Formula  Functional  Remark  n-type Schottky barrier [eV]  p-type Schottky barrier [eV]
Fd-3m LaRh2(110) on R-3m RbTmS2(10-11)  r2SCAN+rVV10 with HSE06 band edges  this method failed a lab check: a barrier's change between two metals on one substrate; 4f levels left out  0.43  2.75
H-terminated diamond(001) contacted by HfSi  r2SCAN with HSE06 band edges  this method failed its lab check  4.67  0.63